First-principles data

- In-Ga-Zn oxide (amorphous, 2:2:1 metal atomic ratio), In atom (bonded to 6 O at 2.08 to 2.61 Å), quenched sample no. 8, free of defects: r2SCAN with semicore states (remark: such values missed their lab check, which had only other elements; a learned potential made the glass) ¹¹⁵In quadrupole coupling C_Q (eQV_zz/h) -213 MHz
- In-Ga-Zn oxide (amorphous, 2:1:2 metal atomic ratio), O atom (bonded to 1 In and 3 Zn; 2.37 Å from the defect) at an O vacancy (charge +2; the missing O was bonded to 2 In and 2 Zn; nearest metals Zn at 1.8 Å, In at 2.3 Å, Zn at 2.9 Å, In at 2.9 Å and Zn at 3.2 Å): HSE06 on r2SCAN geometries (remark: such values missed their lab check; a learned potential made the glass) ¹⁷O quadrupolar coupling constant C_Q -2.15 MHz
- addition OsO4(g) + H2(g) → OsH(O)3(OH)(g): CCSD(T)//ωB97X-D3(BJ) (remark: not checked against measurements; its basis overbinds saddles with such heavy atoms, so the barrier is probably too low) enthalpy of the singlet transition state relative to the separated reactants at 298 K 221.9 kJ mol⁻¹
- In-Ga-Zn oxide (amorphous, 4:2:3 metal atomic ratio), Zn atom (bonded to 4 O at 1.97 to 2.07 Å), quenched sample no. 5, free of defects: LAK on r2SCAN geometries (remark: such values missed their lab check; a learned potential made the glass) nuclear quadrupole coupling constant C_Q of ⁶⁷Zn -10.5 MHz
- In-Ga-Zn oxide (amorphous, 2:1:1 metal atomic ratio), O atom (bonded to 3 In and 1 Zn; to 3 In and 1 Ga without the defect; 2.46 Å from the defect) at interstitial H (charge -1; as H on metal; nearest metals Ga at 1.5 Å, In at 2.3 Å, In at 2.9 Å, In at 3.1 Å and In at 3.3 Å): LAK on r2SCAN geometries (remark: such values missed their lab check; a learned potential made the glass; usually not the lowest form at this charge; includes a lasting rearrangement of the glass) ¹⁷O quadrupolar coupling constant C_Q 2.54 MHz
- In-Ga-Zn oxide (amorphous, 4:1:1 metal atomic ratio), O atom (neighbours In at 2.10 Å (which has 5 O), In at 2.17 Å (6 O), In at 2.18 Å (4 O), In at 2.42 Å (6 O); 2.59 Å from the defect) at interstitial H (charge -1; as H on metal; nearest metals In at 1.9 Å, In at 2.0 Å, Ga at 2.8 Å, In at 3.0 Å and In at 3.1 Å): r²SCAN (remark: not checked against measurements; a learned potential made the glass; usually not the lowest form at this charge; without the cell's charged background, about 0.2 eV higher per unit of positive charge; with the core hole its sign may differ) initial-state oxygen 1s core-electron binding energy minus its mean value in the film without defects -0.33 eV, ΔEB(O 1s, initial state) with respect to the same site in the defect-free cell -0.46 eV
- the reaction NbCl5(g) + 13/2 SiH3Cl(g) → NbSi2(s) + 5/4 SiCl4(g) + 13/4 SiH2Cl2(g) + 13/2 H2(g): rev-vdW-DF2 (remark: this method missed its lab check, putting depositions too far uphill) electronic energy change of the reaction, ΔE -2.70 eV, reaction free energy ΔG(T = 200 °C, pi = 1 bar for each gas) -4.30 eV, reaction free energy ΔG(T = 300 °C, pi = 1 bar for each gas) -4.59 eV, reaction free energy ΔG(T = 400 °C, pi = 1 bar for each gas) -4.89 eV
- OH-covered amorphous SiO2 (4.1 nm⁻²), etch step (*O)3SiF + HCl(g) → (*O)2SiClF + *OH (HCl breaking the Si-O back bond), site with one Si atom initially bonded to one F (1.58 Å) and three O (1.60, 1.61, 1.63 Å), 1.45 nm² surface cell: transition-state theory on ωB97M-V//r2SCAN+rVV10 with a CCSD(T) cluster correction (remark: r2SCAN+rVV10 missed its lab check on barriers; one patch of a glass that a learned potential made; one site of one small amorphous model; the reference surface relaxed to a lower form; the surface is metastable, as it has a lower form) lg(r/s⁻¹) per free surface site at 25 °C, starting from the gas at a pressure of 1 Torr -19.2, lg(r/s⁻¹) per free surface site at 250 °C, starting from the gas at a pressure of 1 Torr -10.0, lg(r/s⁻¹) per free surface site at 600 °C, starting from the gas at a pressure of 1 Torr -5.1, log10 k (k in s⁻¹) at 25 °C, starting from the adsorbed state -12.9, log10 k (k in s⁻¹) at 250 °C, starting from the adsorbed state -2.2
- a-HfO2 with OH coverage of 6.7 nm⁻², F atom (bonded to H; accepting an H bond from O) of intact adsorbed HF, θ = 0.84 nm⁻²: r2SCAN ΔSCF on r2SCAN+rVV10 geometries (remark: not checked against measurements; one small patch, and a learned potential made the glass; partly dissociated, with a bond stretched by over 18%; at best metastable, as a reacted form is lower) F 1s binding energy shift relative to F bonded to H in gas-phase HF -5.05 eV, ΔBE_initial(F 1s) vs. F bonded to H in HF(g) -2.22 eV, core-hole screening part of the F 1s CLS relative to F bonded to H in an isolated HF molecule -2.83 eV
- Si0.5Ge0.5(100)(2×1) with one Cl per dimer atom, etch step (*Si)2GeCl2 + Cl(g) → (*Si)GeCl3 + *Si• (Cl• breaking the Ge-Si back bond, from the Ge side; once the site has reacted with 1 Cl2), 1.22 nm² cell, Ge site starting with 2.14 and 2.24 Å bonds to Cl and 2.37 and 2.46 Å bonds to Si: r2SCAN+rVV10 (remark: includes the strain of a crowded layer; one random arrangement of the alloy; without the halogen atom's spin-orbit coupling) change in zero-point energy on adsorption, before reaction 0.01 eV
- β-Si3N4(0001) slab terminated by 6.0 NH2 and 6.0 NH per square nanometer of surface, C atom (bonded to 3 F and C; C-F 1.34 to 1.35 Å, C-C 1.53 Å) of intact adsorbed hexafluoroacetylacetone (enol), θ = 0.67 nm⁻²: HSE06 ΔSCF on r2SCAN+rVV10 geometries (remark: its lab check passed, but had no case like this; at best metastable, as a reacted form is lower; less sure, as electrons probably drifted into a level that the hole pulls down) C 1s core-level binding energy (CLBE, from the surface's pre-adsorption vacuum level, aligned to one measured peak) 295.84 eV
- the gas-phase dissociative ionization e⁻ + ZnMe2(NMe3) → ZnMe(NMe3)⁺ + CH3 + 2 e⁻: ωB97M-V//ωB97X-D3(BJ) (remark: not checked against measurements) thermochemical threshold at 0 K 7.89 eV
- Mg in place of Al at the 180° domain wall on (10-10) in wurtzite AlN, the zigzag inversion boundary IDB*, at +2% biaxial strain across the polar axis, charge -1, one defect per 93 Å² of wall, wall moving held flat: PBEsol on r2SCAN+rVV10 geometries (remark: not checked against measurements; uncorrected for its images' field, which can attract the wall) ΔE‡ of the domain-wall step through the defect, easier direction 2.176 eV, migration barrier for the domain-wall step through the defect, harder direction 2.379 eV, overall energy barrier for the domain wall to pass the defect, easier direction 2.415 eV, highest overall energy barrier for domain-wall motion past the defect in the harder direction 2.440 eV
- adsorbed layer of N atoms on Co/Si-terminated CoSi(100), surface cell area 1.17 nm²: RPBE//rev-vdW-DF2 (remark: not checked against measurements; the surface itself rearranges; at best metastable in rev-vdW-DF2; may be far too high, as forms that rebuild the surface were set aside) mean reaction energy per adsorbate for forming the adlayer from N2(g), at 11.1 nm⁻² 0.52 eV, mean reaction energy per adsorbate for forming the adlayer from N2(g), at 12.8 nm⁻² 0.56 eV
- bare TiSi2(001) in the C54 phase, reaction butanal → C4H7O* + H* (by C-H scission), 1.57 nm² supercell: rev-vdW-DF2//r2SCAN+rVV10 (remark: not checked against measurements; other bonds change too; the slab has a lower form) energy change from isolated reactants to adsorbed products, surface annealed -1.98 eV
- am-InGaZnO4, O atom (bonded to 3 In; 3.34 Å from the defect) at an O vacancy (charge +2; the missing O was bonded to 1 In, 1 Ga and 1 Zn; nearest metals Zn at 2.3 Å, In at 2.6 Å, Ga at 2.7 Å, Zn at 3.2 Å and In at 3.4 Å): r²SCAN (remark: not checked against measurements; a learned potential made the glass; without the cell's charged background, about 0.2 eV higher per unit of positive charge; with the core hole its sign may differ) initial-state oxygen 1s core-electron binding energy minus its mean value in the film without defects -0.16 eV, ΔEB(O 1s, initial state) with respect to the same site in the defect-free cell 0.04 eV